First-principles data

Calculations on Hg2GeSiAs4 (space group I-4, tetragonal) with SOGGA yield an elastic constant C44 of 40.50 GPa, a Poisson's ratio (Hill average) of 0.302, a longitudinal speed of sound in a polycrystal of 3.957 km/s, a transverse speed of sound in a polycrystal of 2.106 km/s and an elastic Debye temperature of 242.1 K. With PET-OMAD-S (machine-learned potential), we obtain for Cd2SeTe (space group I-42d, tetragonal) an elastic constant C44 of 20.00 GPa, a Poisson's ratio (Hill average) of 0.365, a longitudinal speed of sound in a polycrystal of 3.307 km/s, a transverse speed of sound in a polycrystal of 1.524 km/s and an elastic Debye temperature of 162.7 K. Calculations on ZrRh2Cu (space group Fm-3m, cubic) with DFT-HSE06 yield an elastic constant C44 of 91.91 GPa and a Poisson's ratio (Hill average) of 0.358. With SevenNet-0 (machine-learned potential), we obtain for BaSr2Sc4O9 (space group R-3m, rhombohedral) an elastic constant C44 of 34.16 GPa, a highest zone-centre vibration of the computed cell of 716.2 cm⁻¹, a Poisson's ratio (Hill average) of 0.294, a longitudinal speed of sound in a polycrystal of 6.524 km/s, a transverse speed of sound in a polycrystal of 3.521 km/s and an elastic Debye temperature of 480.7 K.